First-principles data

Calculations on the complex formed by boron replacing silicon and sulfur replacing carbon in 4H-SiC (4H polytype, charge 0, spin 1/2, on the hexagonal site of C and the hexagonal site of Si, about Cs symmetry, nucleus: Si with 4 C at 1.88 to 1.90 Å, 2.83 Å from the atom with the most spin) with DD-PBE0 on HSE06 geometries (remark: the cell is far too small for this state; sensitive to the k-mesh) yield an atomic spin population (Voronoi partitioning) of 0.044 electrons.

With DD-PBE0 on HSE06 geometries, we obtain for the complex formed by calcium replacing hafnium and niobium replacing hafnium in monoclinic HfO2 (P21/c) (charge -2, spin 1/2, about C1 symmetry, nucleus: Hf with 7 O at 2.06 to 2.26 Å, 3.44 Å from the atom with the most spin) an atomic spin population (Voronoi partitioning) of 0.004 electrons.